Calculated properties

DFT-r2SCAN predicts that Re on C's site in 3C-SiC (F-43m) (charge +1, 2 unpaired electrons, Re relaxed off the site) has a smallest eigenvalue of the on-site force-constant matrix of Re of 14.4 eV/Å², a middle eigenvalue of the on-site force-constant matrix of Re of 35.8 eV/Å² and a largest eigenvalue of the on-site force-constant matrix of Re of 35.8 eV/Å².